| formula | space group | case | theory | distance from Si to its farthest first-shell neighbor [Å] | ε_⊥ (normal to the (001) plane) [%] |
|---|---|---|---|---|---|
| monoclinic Si (elemental silicon) | C2/m, #12 | under biaxial strain of -0.8% in the (001) plane | PBEsol | 2.401 | 0.530 |